formula  symmetry  case  functional  remark  E_surf [J/m²]
Ga16 Pb1 Y7  P6/mmm, no. 191  (11-22)-oriented surface  r2SCAN meta-GGA  -  1.13
copper silver selenide  Cmcm, no. 63  (102)-oriented surface  r2SCAN meta-GGA  -  0.26
cubic perovskite strontium stannate  -  (211)-oriented surface  r2SCAN meta-GGA  -  1.47
gallium arsenate  Cmcm, no. 63  (001)-oriented surface  r2SCAN meta-GGA  -  0.80
VW  Fd-3m  (221) surface  DFT (PBEsol)  -  3.43
CoSn2  I4/mcm  (211) surface  r2SCAN meta-GGA  -  0.78
vanadium dioxide  P2_1/c, no. 14  (11-1)-oriented surface  r2SCAN+rVV10  -  0.84
Bi7 Rb6 Te14  P-3m1, no. 164  (01-12)-oriented surface  r2SCAN+rVV10  perhaps lowered by a distortion  0.39